First-principles data

According to r²SCAN with semicore states, an O atom (bonded to 1 In, 1 Ga and 1 Zn at 1.84 to 2.09 Å) in InGaZnO4 (amorphous, low density, 5.53 g/cm³) (melt-quench model no. 7, without defects) (remark: such values missed their lab check; a learned potential made the glass) has a ¹⁷O QCC (C_Q) of 3.88 MHz.